r2SCAN+U gives the (0001) face of trigonal NiGeTeO6 (P-31c, No. 163) an ionization energy of 7.23 eV.
r²SCAN predicts that the (010) face of orthorhombic Cs3AuSi4 (Pmmn, No. 59) has an ionization energy of 0.90 eV.
r2SCAN+rVV10 predicts that the (110) face of chalcopyrite BeSiAs2 (I-42d, No. 122) has an ionization energy of 5.45 eV.
r2SCAN+rVV10 gives the (30-2) face of monoclinic Li2B2Se5 (C2/c, No. 15) an ionization energy of 5.53 eV.